Calculations on Ba3UO6 (P21/c) with r²SCAN yield an electrons per atom (filled shells, O 2p) of 5.0 and a band centre from the valence band top (filled shells, O 2p) of -1.57 eV.